Computed values

Formula & Case & Theory & Integrated spin magnetization in the atom's Voronoi volume [electrons] & d-orbital spin population in the atom's PAW sphere [electrons] \\
\hline
baddeleyite-type hafnium(IV) oxide & pair made of substitutional Sn on the Hf site and substitutional Ti on the Hf site, charge -1, spin 1/2, about C1 symmetry, nucleus: Hf with 7 O at 2.05 to 2.25 Å, 3.38 Å from the atom with the most spin & HSE06 & 0.003 & 0.002 \\